Computed values

Within r²SCAN, Si$_5$C (space group P$\bar{4}$m2) is found to have a density of states within about 0.4 eV of the Fermi level of 0.039 states/eV per atom.
ordered Mg$_{0.5}$Cd$_{0.5}$IrRhAl (space group P$\bar{4}$m2) was studied in HSE (remark: doubtful), where its density of states within about 0.4 eV of the Fermi level equals 0.199 states/eV per atom.
Nb$_2$Mo$_2$O$_9$N (space group P1) (dopants close together) was studied in MS-B86bl, where its density of states within about 0.4 eV of the Fermi level equals 0.195 states/eV per atom.
Within revTPSS, a substitutional Au impurity at the Ru site (site 4 of 4) in Ru$_4$Rh (space group P$\bar{3}$m1) (12.5% Au substitution) is found to have a density of states within about 0.4 eV of the Fermi level of 0.939 states/eV per atom.
A substitutional Mg impurity at the In site (next to 9 In) in CoIn$_8$ (space group P31m) (1/24 substitution) was studied in HSE, where its density of states within about 0.4 eV of the Fermi level equals 0.400 states/eV per atom.
Within HSE03, a neutral Rh antisite on the Ir site in Nb$_2$IrRh (space group P4/mmm) (supercell of 32 atoms) is found to have a density of states within about 0.4 eV of the Fermi level of 0.712 states/eV per atom.
A neutral Ti antisite on the La site in LaTi$_2$FeO$_6$ (space group R3) (supercell of 40 atoms) was studied in r²SCAN, where its density of states within about 0.4 eV of the Fermi level equals 0.316 states/eV per atom, its spin polarisation near the Fermi level equals -73.45 %, its net spin moment of the cell equals 13 μB and its largest spin moment on one atom equals 3.661 μB.
Within r²SCAN, a neutral vacant Nb site (site 2 of 3) in Hf$_5$Nb$_3$CN$_7$ (space group Pm) (supercell of 32 atoms) is found to have a density of states within about 0.4 eV of the Fermi level of 0.271 states/eV per atom.
Cr$_3$Co$_5$ (space group Cmmm) was studied in GGA-PBEsol, where its density of states within about 0.4 eV of the Fermi level equals 1.286 states/eV per atom, its spin polarisation near the Fermi level equals -2.65 %, its shear modulus (Hill average) equals 156.1 GPa, its Young's modulus (Hill average) equals 394.6 GPa, its largest spin moment on one atom equals 0.213 μB and its Poisson's ratio (Hill average) equals 0.264.
Within GGA-PBEsol, a substitutional N impurity at the B site in Ta$_5$GaB$_2$ (space group Fmmm) (1/8 substitution) is found to have a density of states within about 0.4 eV of the Fermi level of 0.427 states/eV per atom.
Within GGA-PBEsol, a neutral vacant Hf site in HfPTe (space group C2/m) (supercell of 30 atoms) is found to have a density of states within about 0.4 eV of the Fermi level of 0.324 states/eV per atom.
A substitutional N impurity at the C site (next to 2 Ti and 4 Zr) in ZrTi$_2$C$_3$ (space group I4/mmm) (1/15 substitution) was studied in BEEF-vdW, where its density of states within about 0.4 eV of the Fermi level equals 0.180 states/eV per atom.